Hf2ZrN2 (space group R3m, No. 160), O at the N position (ON) (site 1 of 2), substituted fraction x = 1/14
functional: PBEsol
ΔE_sub: -1.43 eV

Zr3Ti3GaBiSb (space group P-6, No. 174)
functional: TM
N(E) within ~0.4 eV of EF: 0.573 states/eV per atom

rhombohedral BiAlO3 (space group R3c), Fe substituting for Al, 1 in 8
functional: PBEsol+DMFT
maximum long-time d-shell magnetic moment in the paramagnetic phase: 4.695 Bohr magnetons
largest equal-time local magnetic moment of any d shell: 4.722 Bohr magnetons

Pd4AgSn (space group C2/m, No. 12)
functional: r2SCAN
minimum nearest-neighbour distance: 2.780 angstrom

SnAsSe3 (space group P63mc, No. 186), atomically thin sheet, layer number N = 1
functional: r2SCAN+D3(BJ)
mean nearest-neighbor separation: 2.699 angstrom
thickness excluding van der Waals radii: 6.625 angstrom
length of lattice vector a: 3.840 angstrom

MgTe (space group Imm2, No. 44), As at the Te position (AsTe), 1-in-16 doping, with +0.5% equibiaxial strain parallel to (110)
functional: PBEsol
length of lattice vector a: 4.474 angstrom
lattice parameter b: 4.577 angstrom
c-axis length: 6.473 angstrom
average distance from the dopant site to its 4 nearest neighbors: 2.587 angstrom
relative variation of the volume per atom: -1.295 %

WC-type MoC, Al at the Mo position (AlMo), substituted fraction x = 1/18
functional: r2SCAN
N(E) within ~0.4 eV of EF: 0.305 states/eV per atom

La5Ga4Al (space group P4/mmm), (101) surface, 10.9 Å film
functional: r2SCAN+SOC
N(E) within ~0.2 eV of EF: 0.748 states/eV per atom

Ca4MoW2SeO16 (space group P2, No. 3)
functional: PBEsol
ΔHf: -2.44 eV atom⁻¹

Fe4ZnGa (110) surface (space group C2/m, No. 12), 7.0 Å thick film
functional: r2SCAN+SOC
work function φ: 4.65 eV

Bi2Sb3GaTe9 (space group Cm), sheet, 2 layers
functional: N12
calculated band gap Eg: 0.24 eV

MoAl2 (space group Cmcm)
functional: PBEsol
ΔHf: -0.28 eV atom⁻¹